Calculations on DyRh2Ge2 [I4/mmm] with r²SCAN yield a volumetric mass density of 9.85 g cm⁻³, an energy above the convex hull of competing phases of -30 meV per atom and a total density of states (TDOS) at E_F of 0.48 per eV per atom. With r²SCAN, we obtain for SrGeTeO6 [P312] a volumetric mass density of 5.24 g cm⁻³, an energy above the convex hull of competing phases of -58 meV per atom and a cohesive energy per atom of 4.75 eV per atom. With r²SCAN, we obtain for calcium ferrite-type magnesium aluminate a volumetric mass density of 3.95 g cm⁻³, an energy above the convex hull of competing phases of 90 meV per atom and a cohesive energy per atom of 6.06 eV per atom. In experiments on MgAl2O4 (Fd-3m), the cohesive energy is 6.101 eV per atom. In experiments on MgAl2O4 (spinel, Fd-3m), the density is 3.6 g/cm³ (298 K). With r²SCAN, we obtain for Ti4GeSi7C [#24] (spin-restricted) a volumetric mass density of 4.52 g cm⁻³, a cohesive energy per atom of 5.13 eV per atom and a total density of states (TDOS) at E_F of 0.265 per eV per atom. With r2SCAN+rVV10, we obtain for CdBiSb [P1] a volumetric mass density of 8.49 g cm⁻³, an energy above the convex hull of competing phases of 116 meV per atom, a cohesive energy per atom of 2.16 eV per atom and a total density of states (TDOS) at E_F of 0.37 per eV per atom. Calculations on CaRh [Cmcm] with r²SCAN yield a volumetric mass density of 5.78 g cm⁻³, an energy above the convex hull of competing phases of 48 meV per atom, a cohesive energy per atom of 4.11 eV per atom and a total density of states (TDOS) at E_F of 0.47 per eV per atom. With r2SCAN+rVV10, we obtain for LiTi3S6 (lithium titanium sulfide) [#164] a volumetric mass density of 3.20 g cm⁻³, an energy above the convex hull of competing phases of 18 meV per atom, a cohesive energy per atom of 5.06 eV per atom and a total density of states (TDOS) at E_F of 0.36 per eV per atom. Calculations on Ba16RhZr7O32 (barium rhodium zirconium oxide) [#123] with r2SCAN0 yield a volumetric mass density of 6.20 g cm⁻³ and an energy above the convex hull of competing phases of -3 meV per atom. Calculations on Y7ZnIn8Te16 (yttrium zinc indium telluride) [#8] with HSEsol yield a volumetric mass density of 5.93 g cm⁻³ and an energy above the convex hull of competing phases of 60 meV per atom. With MS2, we obtain for Ta11V4 intermetallic [#136] a volumetric mass density of 14.56 g cm⁻³ and a total density of states (TDOS) at E_F of 0.90 per eV per atom. Calculations on ReHg8Cu15Si8Te24S8 [#1] with r2SCAN+rVV10 yield a volumetric mass density of 6.45 g cm⁻³, an energy above the convex hull of competing phases of 110 meV per atom and a cohesive energy per atom of 3.25 eV per atom. Calculations on CuCd2InS4 (copper cadmium indium sulfide) [#121] with r2SCAN+rVV10 yield a volumetric mass density of 4.82 g cm⁻³, an energy above the convex hull of competing phases of 10 meV per atom and a cohesive energy per atom of 3.41 eV per atom.